{"formula": "LiSnBr3(010) surface", "sg": "No. 11", "case": "4.3 Å film", "xc": "HISS", "remark": "doubtful: it includes the strain energy of another functional's geometry", "surface energy per unit area [J m-2]": 0.06}